Calculated properties

HISS predicts that Zn6Cu4PtPd (space group I4/mmm, tetragonal) has a volume of 13 Å³ per atom.

HSE06+D3 gives corrosive sublimate (space group Pnma, orthorhombic) (ε_biax = +4.5% in the (100) plane, all other strains zero) a computed smallest direct gap of 4.507 eV, an energy relative to the unstrained cell of 5.646 meV/atom and a mean in-plane stress, positive in tension of 0.644 GPa. In experiments on unstrained HgCl2 (Pnma), the band gap is 4.4 eV.